homogeneous gas-phase protolytic reaction between HfH(CH3O)3 and H2 producing HfH2(CH3O)2 and CH3OH / ωB97M-V//ωB97X-D3(BJ) (remark: this method missed its lab check on transition metals' reaction enthalpies) / enthalpy change from reactants to products at 298 K 173.5 kJ/mol / reaction Gibbs free energy (T = 100 °C, p = 1 bar) 152.9 kJ/mol / reaction Gibbs free energy (T = 200 °C, p = 1 bar) 146.4 kJ/mol / reaction Gibbs free energy (T = 300 °C, p = 1 bar) 140.1 kJ/mol / reaction Gibbs free energy (T = 400 °C, p = 1 bar) 133.8 kJ/mol
amorphous Ga-Zn-O with Ga:Zn = 1:5, Zn atom (bonded to 4 O; to 5 O without the defect; 2.23 Å from the defect) at an O vacancy (charge +2; the missing O was bonded to 4 Zn; nearest metals Zn at 2.0 Å, Zn at 2.2 Å, Zn at 2.6 Å, Zn at 2.9 Å and Zn at 3.3 Å) / LAK on r²SCAN geometries (remark: such values missed their lab check; a learned potential made the glass) / C_Q(⁶⁷Zn) 10.5 MHz
the second transition state in the aqueous oxidation of the Si-C bond of SiF3-CH2SiH3 (a cluster model of SiC or SiCO) by HO2⁻, 3 further explicit waters, etchant at 1 mol/L, multistep oxidation; at this point: Si-O forms / ωB97M-V/SMD//B3LYP-D4 / Si-C Wiberg bond order (bond to the leaving group) 0.73 / IAO net charge q(Si) of the central atom 1.87 e / IAO-derived partial atomic charge on the C being displaced -1.10 e / Si-O Wiberg bond order (forming bond) 0.12
H atom in an interstitial position near the boundary between orthorhombic HfO2(100) and amorphous Al2O3, 1.5 Å into the orthorhombic HfO2 from interface 1, bonded to 1 Hf + 1 O at charge +1, bonded to 2 Hf at charge -1 / HSE06 (remark: one site in one model; a metastable level; the H stays a proton, with its electrons on the stack's own atoms; this method missed its lab check) / Et − EV (+1/0, o-HfO2) 5.46 eV / depth of the (+1/0) trap level below the conduction band edge of orthorhombic HfO2 0.57 eV / (+1/0) charge transition level above the VBM of amorphous Al2O3 5.14 eV / separation between the amorphous Al2O3 conduction-band edge and the +1/0 trap level, EC − Et 0.30 eV / Et − EV (0/-1, o-HfO2) 2.60 eV / depth of the (0/-1) trap level below the conduction band edge of orthorhombic HfO2 3.43 eV
the reaction SiH(CH3)3* → Si(CH3)3* + H* on Pt(111) / harmonic transition-state theory on RPBE//rev-vdW-DF2 (remark: the path may rise further; it probably has a faster way to split; only an estimate, as no saddle converged) / log10(k_rev/s⁻¹) at 300 °C, per site at unit coverages -4.2 / log10 of the probability of reaction per surface impingement from the gas at 300 °C -12.9
amorphous Ga-Zn-O with Ga:Zn = 1:2, O atom (bonded to 4 Zn; 2.73 Å from the defect) at an O vacancy holding two H (charge 0; as two H on metals; the missing O was bonded to 1 Ga and 3 Zn; nearest metals Ga at 1.8 Å, Zn at 2.1 Å, Zn at 2.2 Å, Zn at 3.1 Å and Zn at 3.2 Å) / r²SCAN (remark: such values missed their lab check; a learned potential made the glass; includes a lasting rearrangement of the glass) / ¹⁷O quadrupolar coupling constant C_Q -2.41 MHz / electric field gradient asymmetry parameter 0.47
shorted metal-ferroelectric-metal structure of Pca2_1 Hf0.5Zr0.5O2(001) with Ti-terminated TiN(111) as top and bottom electrodes, 8 cation planes thick, ordered alloy, rock-salt TiN strained to fit the film, single domain, polarization counted from cubic fluorite, with Ga in place of all the outermost cations and 1/2 O removed for each outermost cation at its top interface, polarized toward the top interface / r²SCAN+rVV10 (remark: not checked against measurements; an interface reacted) / out-of-plane polarisation at the film centre normalised to the bulk value 109 %
rutile TiO2 [P42/mnm], Tc on Ti's site, net spin 3 μB at charge 0 and 2 μB at charge -1 / HSE06 (remark: depends on the cell's size) / acceptor ionization energy (0/1−) 2.95 eV / (0/1−) thermodynamic transition level below the conduction band edge 0.47 eV
bare α-Al2O3(0001), C atom (bonded to H, 2 C and Ru; one of 8 alike) of intact adsorbed Ru(EtCp)2, coverage 0.73 per nm² / r²SCAN ΔSCF on r²SCAN+rVV10 geometries (remark: not checked against measurements) / core-level C 1s binding-energy shift (relative to C bonded to H, 2 C and Ru in gaseous Ru(EtCp)2, a mean over 8 such atoms) 0.34 eV / initial-state part of the C 1s shift (relative to C bonded to H, 2 C and Ru in gaseous Ru(EtCp)2, a mean over 8 such atoms) 1.11 eV / final-state (screening) part of the C 1s shift (relative to C bonded to H, 2 C and Ru in gaseous Ru(EtCp)2, a mean over 8 such atoms) -0.77 eV
non-crystalline In–Ga–Zn oxide with [In]:[Ga]:[Zn] = 4:1:1, In atom (bonded to 5 O; 3.99 Å from the defect) at an O vacancy with one H 3.6 Å away (charge -1; as H on metal; the missing O was bonded to 2 In, 1 Ga and 1 Zn; the metals nearest to the vacant site are Zn at 1.8 Å, In at 1.8 Å, Zn at 2.5 Å, In at 2.7 Å and In at 3.5 Å) / r²SCAN (remark: not checked against measurements; a learned potential made the glass; it may ionize in a larger cell; metals trap two of the electrons, and in HSE06 such forms are almost never as stable as charge +1; without the cell's charged background, about 0.2 eV higher per unit of positive charge; with the core hole its sign may differ) / initial-state ΔBE(In 1s) vs. the In mean in the defect-free film 0.28 eV / ΔEB(In 1s, initial state) with respect to the same site in the defect-free cell 0.24 eV
TS2 for aqueous cleavage of the Si-Si bond of Si(SiH3)2F-SiH3 (silicon cluster model) by NH2O⁻, 3 further explicit waters, etchant at 1 mol/L, associative path; at this point: Si-O forms / ωB97M-V/SMD//B3LYP-D4 / WBI of the Si–Si bond to the leaving group 0.82 / IAO net charge q(Si) of the central atom 0.84 e / IAO-derived partial atomic charge on the Si being displaced 0.21 e / Si-O Wiberg bond order (forming bond) 0.22
amorphous Si3N4 with surface NH2 (4.3 nm⁻²) and NH (4.3 nm⁻²), band of the antisymmetric N-H stretch of weakly hydrogen-bonded NH2 bonded to Si (mixed with the symmetric N-H stretch of hydrogen-bonded NH2 bonded to Si; one mode per cell) at the reacting site before the step N-H* + SiMe3(NMe2) → N-SiMe3* + HNMe2, computational cell 1.2 nm² in area / rev-vdW-DF2 (remark: such values missed their lab check in r2SCAN+rVV10; one small patch, and a learned potential made the glass) / harmonic frequency 3408 cm⁻¹
homogeneous gas-phase protolytic reaction between PtF6 and HI producing PtF5I and HF / PW6B95-D3(BJ)//ωB97X-D3(BJ) (remark: the same calculation in ωB97M-V missed its lab check on activation energies; one step's saddle wasn't found in DFT; strong spin-orbit coupling is left out) / enthalpy change from the isolated reactants to the transition state of step 2 of 2 on the S = 1 surface at 298 K -169.2 kJ/mol
C [Fd-3m], Zn on C's site, charge +1, spin 3/2, about Td symmetry / DD-PBE0 on HSE06 geometries / N↑ − N↓ summed over all C atoms 2.66 electrons / N↑ − N↓ summed over all Zn atoms 0.34 electrons
antipolar o-HfO2 (Pbca) with 12.5% Al cation substitution compensated by 3.12% vacancies on the O sublattice, Hf28Al4O62 SQS supercell, one configuration, matched to the polar phase's (111) plane at +2% biaxial strain, own lowest-energy orientation / r²SCAN+rVV10 / mean Bader charge on Al atoms 2.59 e / mean Bader charge on Hf atoms 2.72 e / mean Bader charge on O atoms -1.40 e
m-HfO2, Ti substitutional on Hf neighboring a Si substitutional on Hf (TiHf–SiHf), charge +1, spin 1/2, about C1 symmetry, nucleus: O with 1 Si at 1.77 Å and 2 Hf at 2.35 to 2.50 Å, with the most spin / r²SCAN on HSE06 geometries (remark: a lower, rearranged state exists) / CQ(¹⁷O) 7.22 MHz / spin density integrated over the atom's Voronoi cell 0.460 electrons
otherwise clean GaN(10-10), reaction H2(g) + Cl* → H* + HCl(g) (exchange with a surface group; the molecule's H atom bonds to the surface group's Cl atom, and the rest of the molecule stays on the surface) at a surface Ga atom, a neighbouring N bears H, 1.32 nm² cell / HSE06-D3(BJ)//r²SCAN+rVV10 (remark: not checked against measurements; the products lie above the transition state; the saddle covers only part of the step) / activation energy from the adsorbed state 0.67 eV / TS energy vs. separated reactants 0.46 eV / overall activation energy, largest rise from any state to a later one, with desorption included 1.44 eV
bare Mo(110), band of the rock of CH3 bonded to Pt (the higher in wavenumber of 2 such; one mode per cell) at the reacting site after the step Pt(MeCp)Me3 → Pt(MeCp)Me2* + Me*, 1.1 nm² cell / rev-vdW-DF2 (remark: such values missed their lab check in r2SCAN+rVV10; other bonds also changed, which the equation doesn't show; the product may have lower forms) / harmonic frequency 779 cm⁻¹
AlAs (F-43m) with Zn on 6.25% of the Al sites (1.4×10²¹ cm⁻³), periodic array of neutral dopants, at the undoped r2SCAN lattice, site symmetry -43m / r²SCAN (remark: not checked against measurements) / average bond length around Zn 2.454 angstrom / off-centre displacement of zinc 0.00 angstrom / ⟨dNN⟩ of the replaced atom in the pure host 2.459 angstrom
conversion of aqueous [Ce(C4H4O6)(H2O)6]⁺ and H2O into [Ce(C4H4O6)(OH)(H2O)6] and H⁺, ligand, in any protonation state: L-tartrate / ωB97M-V/SMD//B3LYP-D4 with 12 explicit outer waters (remark: this method missed its lab check; the method's mean absolute error on like measurements is 1.6 log units) / negative base-10 logarithm of the acid dissociation constant at 25 °C 6.1 / standard Gibbs free energy of reaction at 25 °C 34.5 kJ/mol
glassy As2Se3, reaction Se-Se + H2 → Se-H + H-Se of one molecule with one Se-Se bond, single Se–Se bond (2.37 Å) chosen for a low TS energy, attacked Se with 1 Se and 1 As neighbours, leaving Se with 1 Se and 1 As neighbours at an angle of 86° to the bond / r²SCAN on r²SCAN+rVV10 geometries (remark: barely checked against measurements; a learned potential made the glass; other bonds change too; probably about 0.2 eV too low, to judge by coupled cluster on molecules) / ETS (vs. free gas + empty glass) 1.42 eV / activation energy relative to the molecule's lowest-energy state next to the bond 1.27 eV
CH3CH(CH3)OH* → CH3CH(CH2)OH* + H* on Ir(111) at a MeCp precoverage of 1.9 nm⁻², slab area 1.61 × 10⁻¹⁴ cm² per cell / harmonic transition-state theory on RPBE//rev-vdW-DF2 (remark: any barrier to entering the layer is left out; may be too fast, as any rise to the separated fragments isn't counted) / decadic logarithm of the reactive sticking coefficient at 300 °C in the absence of blocking by the layer -18.2
gaseous Ga(O)Me, name: methyloxogallium / G0W0@ωB97X-D3(BJ)//ωB97X-D3(BJ) / EB of occupied level 1 (numbered from the HOMO, degenerate levels grouped) 9.7 eV
amorphous In2O3, O atom (bonded to 4 In at 2.16 to 2.36 Å), defect-free, quenched sample 6 / r²SCAN (remark: such values missed their lab check; a learned potential made the glass) / ¹⁷O quadrupolar coupling constant C_Q -2.75 MHz / electric field gradient asymmetry parameter 0.63
Si vacancy–H complex near the Si3N4/Si(001) interface, in the silicon, 1.2 Å away from interface 1 / HSE06 (remark: one site in one model; one charge is only metastable; the passivant doesn't stay bonded at the defect; includes a wider rearrangement of the stack; its rebonding leaves an atom further out short of a bond; its depth differs with its charge; this method missed its lab check) / defect level (+1/-1) above EV of silicon -0.31 eV / defect level (0/-1) above EV of silicon -0.89 eV
Sb2Te3 [R-3m], tetradymite structure, in tension along [2-1-10], other stresses relaxed / r²SCAN+rVV10 / gap between the layers (at 0% tensile strain) 2.976 Å / gap between the layers (at 1% tensile strain) 2.965 Å / gap between the layers (at 2.5% tensile strain) 2.937 Å / gap between the layers (at 5% tensile strain) 2.875 Å
H2 adsorbed on Si-terminated PtSi(011) (axes b < a < c) precovered with 6.3 Cl per nm², 1.58 nm² cell / rev-vdW-DF2 (remark: this method missed its lab check on clean surfaces) / binding energy to the surface (negative if bound) -0.05 eV
the aqueous cleavage of the Si-O bond of Si(CH3)(OH)2-OSiH3 (a cluster model of a low-k organosilicate) by HF, 6 further explicit waters, etchant at 1 mol/L, associative path / ωB97M-V/SMD//B3LYP-D4 (remark: this method missed its lab check; the change with temperature is unreliable) / effective activation Gibbs energy at 80 °C (maximum rise above the lowest preceding minimum, reactants included) 74.0 kJ/mol / log10 k (Eyring, per bond, k in s⁻¹, 80 °C, 1 M etchant) 1.9
Si0.5Ge0.5(100) with all dimers as OH–Si–Ge–H, alternating in orientation along the row, N atom (in C8H25HfN4; bonded to 2 C and Hf; one of 3 alike) of reacted Hf(NMe2)4 (turned into C8H25HfN4 (with H from the slab, on O)), adsorbate coverage of 0.82 per nm² / PBEsol ΔSCF on r²SCAN+rVV10 geometries (remark: its lab check passed, but had no case like this; one random arrangement of the alloy; other products may be lower) / EB(N 1s) (adsorbate-free surface E_vac = 0, calibrated to one experimental line) 402.26 eV
alpha-cristobalite SiO2 (101) surface carrying 4.9 × 10¹⁴ single silanols/cm², band of the antisymmetric Ir-C stretch of CH bonded to two C and Ir (mixed with the skeletal bend at CH bonded to two C and Ir; one mode per cell) at the reacting site after the step O-H* + Ir(MeCp)(chd) → O-Ir(chd)* + MeCpH (chd = 1,3-cyclohexadiene), computational cell 1.6 nm² in area / PBEsol (remark: such values missed their lab check in r2SCAN+rVV10; the product may have lower forms) / harmonic frequency 468 cm⁻¹
Ni3Si [Pm-3m], I trapped at a vacancy of Si / PBEsol on rescaled r²SCAN geometries (remark: not checked against measurements; the lowest interstitial has a host atom off its site, which may take a high barrier to reach; the whole cell distorts with the interstitial, so it may depend much on the cell's size; the small cell strains the interstitial, raising its energy) / log10 of the vacancy-to-host-atom ratio at which half of the iodine is trapped at 100 °C -96.8 / log10 of the vacancy-to-host-atom ratio at which half of the iodine is trapped at 400 °C -53.0 / log10 of the vacancy-to-host-atom ratio at which half of the iodine is trapped at 800 °C -32.7
intergranular self-diffusion in fcc gold along the (114)[1-10] symmetric tilt boundary (Σ = 9) / PBEsol (remark: the same calculation in r2SCAN missed its lab check) / gold vacancy formation energy 0.56 eV / Au self-interstitial atom formation energy 1.51 eV